- CsNb6O5(BO3)2 in P-3m1: r2SCAN formation energy -2.38 eV per atom
- Mo9S2 in I4/mmm: r2SCAN+rVV10 formation energy -0.13 eV per atom
- TlGd4Al3Ta2O16 in C2/c: r2SCAN+rVV10 formation energy -3.39 eV per atom
- InNHCl in Pm: HSE06+D3 formation energy -0.58 eV per atom
- Ta4FeCo3Ge4 in P-43m: r2SCAN formation energy -0.38 eV per atom
- BaSc3Ru2Ge in P4/nmm: r2SCAN formation energy -0.69 eV per atom
- Mg3SnO2(PO4)2 in P2_1/c: r2SCAN+rVV10 formation energy -2.67 eV per atom
- PbCu4Au3O12 in P2: r2SCAN formation energy -0.47 eV per atom
- PdSnTe in Pbca: r2SCAN formation energy -0.45 eV per atom
- KIn(O2)F2 in P4_2/mmc: r2SCAN formation energy -1.88 eV per atom
- Ca2MgMn2(CN2)5 in C2/m: r2SCANh formation energy -0.69 eV per atom
- YbAlV2O8 in C2/m: HSE06 formation energy -2.81 eV per atom
- Rb4Bi2Si2O7(CO3)2 in C2: r2SCAN+rVV10 formation energy -2.11 eV per atom
- Ni8PtBe3Si4 in Pm-3m: r2SCAN formation energy -0.44 eV per atom
- Ca5O4S in R-3m: r2SCAN formation energy -2.97 eV per atom
- Mg2Cd3TeSe4 in I-4m2: r2SCAN+rVV10 formation energy -0.92 eV per atom